Calculated properties

| Compound | Space group | System | Method | Remark | Calculated energy gap [eV] | experiment |
|---|---|---|---|---|---|---|
| Cu2ScGaS4 | I-4 | - | SCAN | - | 1.5 | - |
| NbRu2In | Fm-3m | on the lattice of HfRu2In | HSE06 | doubtful | 0.4 | - |
| pyrite-type tin dioxide | - | under +2.25% shear between [110] and [001] | r2SCAN | - | 1.6 | unstrained SnO2 (phase not stated): band gap 3.6 eV (bulk, approximate) |
| BeAl2SiN4 | I-42m | - | PBEsol | - | 3.3 | - |
| AgHS | Aem2 | - | HSE06+D3(BJ) | doubtful: it relaxed to a cell whose proportions differ from the given one's by over 8% | 2.9 | - |
| Na2NiZnO4 | P2/m | +2.4% uniaxial strain along [100] | HISS | doubtful | 1.8 | - |
| AuCaSrSb | F-43m | +1.5% strain applied along the [100] axis | PBEsol | - | 0.3 | - |
| Sn3SeS5 | R3 | - | GW (G0W0 from r²SCAN) | - | 2.3 | - |
| Hg2SnTeSSe | P2_1 | - | CAM-B3LYP | - | 3.9 | - |
| RhPt3 | Pm-3m | - | PBEsol+DMFT | - | 0.0 | - |
| Al7As5Sb2 | R3m | at 1.5 GPa | LDA | - | 0.6 | - |
| germanium monoxide | Imm2 | 1 GPa | HSE06 | - | 3.0 | - |
| C2H3AuClN | P2_1/m | - | r2SCAN | - | 3.7 | - |
| Ga7NAs6 | R3m | - | TASK | - | 0.0 | - |
| ordered Sc0.5In0.5N | R3m | under biaxial strain of -1.5% in the (0001) plane, other dimensions fixed | HSE06 | - | 2.3 | - |
| AlMo3Zr2 | R-3m | - | HSE06 | - | 0.0 | - |
| AlIrNb6 | Pm-3 | in the W6IrAl lattice | MS-B86bl | - | 0.0 | - |
| Li2RhIn | F-43m | on the lattice of Li2AgIn | HSE06 | - | 0.0 | - |
| Al5Ru3 | P-6m2 | - | WC | - | 0.0 | - |
| Al3Ga3TeSe2S3 | P31m | - | DSH+SOC | - | 2.4 | - |
| GaMn2Cr | Fm-3m | under biaxial strain of -1.2% in the (001) plane | r2SCAN | - | 0.0 | - |
| InCaP | P3m1 | - | PBEsol | - | 0.5 | - |
| Sn2Ni2ScLa | P-3m1 | 1 GPa | HSE06 | - | 0.0 | - |
| Cu3Hf | Pm-3m | - | HSE06 | - | 0.0 | - |